Computed values

| compound | symmetry | case | method | result |
|---|---|---|---|---|
| Li3Al2 | R-3m | - | r2SCAN | Re(ε) at 633 nm 18; imaginary part of the dielectric constant at a wavelength of 633 nm 22 |
| CrMo2Te6 | C2/m | - | r²SCAN+rVV10 | NN Mo–Te separation 2.69 Å; NN Cr–Te separation 2.70 Å |
| Mg2Rh2In | Immm | - | r2SCAN | interband ε2 at 0.5 eV 33; interband ε2 at 0.75 eV 43; interband ε2 at 1 eV 31; interband ε2 at 1.25 eV 27; interband ε2 at 1.5 eV 21; interband ε2 at 2 eV 16 |
| Ca3MnFe2O8 | P2_1 | - | r²SCAN+U | CBM effective mass 7.10 m0 |
| K2Fe(CO3)2 | C2/m | - | r²SCAN+U | atomic volume 12.2 Å³/atom |
| TiTaPdCu | P4mm | - | r2SCAN | calculated E_gap with SO coupling 0.00 eV |
| CaNiCu2Ga4 | R-3m | - | r2SCAN | N(EF) 0.31 per eV per atom |
| C5H6NO7V3 | P2_1 | - | r²SCAN+rVV10 | CBM effective mass 47.00 m0 |
| CaLa5Ga3 | P6_3/mcm | - | r2SCAN | Re(ε) at 633 nm -5.0; imaginary part of the dielectric constant at a wavelength of 633 nm 26 |
| Ca2Ag4ZnGa3 | P-4m2 | - | r2SCAN | ΔEf -0.26 eV atom⁻¹ |
| Fe5Ni6Cu | Cmmm | - | r2SCAN | ρλ product along the least favorable axis 12.0 ×10⁻¹⁶ Ω m²; spin polarization of the current 75 % |
| TlSeS2 | P1 | - | r2SCAN | r2SCAN band gap before spin-orbit correction 0.86 eV |
| Sr2CmSbO6 | P2_1/c | - | r2SCAN | calculated E_gap with SO coupling 2.54 eV |
| Fr2PaPo3 | C2/m | - | r²SCAN+rVV10 | atomic volume 48.4 Å³/atom |
| Ba2RhAs | Amm2 | - | r²SCAN+rVV10 | average Bader volume per Ba atom 29.3 Å^3; average Bader volume per Rh atom 29.9 Å^3; average Bader volume per As atom 30.8 Å^3 |
| Sr2MnTiO5 | Ima2 | - | r²SCAN+U | stiffness coefficient c44 63.6 GPa; stiffness coefficient c55 63.1 GPa; stiffness coefficient c66 67.6 GPa |
| Cs2Rb4ZnFeO5 | Cm | - | r²SCAN+U | NN Fe–O separation 1.87 Å; NN Zn–O separation 1.87 Å; NN Rb–O separation 2.74 Å; NN Cs–O separation 3.09 Å |
| Ba2AgSb | Amm2 | - | r²SCAN+rVV10 | atomic volume 37.1 Å³/atom |
| YCo5P2 | Immm | - | r2SCAN | K0 172 GPa |
| CsLiMnCl4 | P2_1/m | - | r²SCAN+U+rVV10 shifted to the HSE06 gap | n∞ 1.67; optical permittivity ε_opt 2.78; n(589 nm) 1.69; Δn(λ → ∞) 0.036; birefringence (λ = 589 nm) 0.038; V-number 44 |
| Rb2UPuO6 | Fm-3m | - | r²SCAN shifted to the HSE06 gap | direct-transition absorption onset at α = 10 × 10⁴ cm⁻¹ 3.82 eV; direct-transition absorption coefficient α(589 nm) 0.00 per μm; limiting efficiency of a 0.5-micrometre-thick solar cell based on the direct absorption spectrum 1.7 % |
| LaIr2Sb2 | P4/nmm | recoil-free γ-ray resonance absorption by antimony-121 | r2SCAN | average isomer shift relative to InSb 2.33 mm/s |
| Na2Ra4W2O11 | Amm2 | - | r2SCAN | 5d orbital population per W atom (occupied states) 3.1; barycentre of the filled part of the W 5d band referenced to the valence band edge Ev -3.77 eV; 2p orbital population per O atom (occupied states) 5.1; barycentre of the filled part of the O 2p band referenced to the valence band edge Ev -1.79 eV |
| K2H2P2O6·H2O | P2_1/c | - | r2SCAN | effective mass of holes normal to the (100) plane 4.9 m0; hole effective mass along [010] 7.6 m0; hole effective mass along the c axis 48 m0 |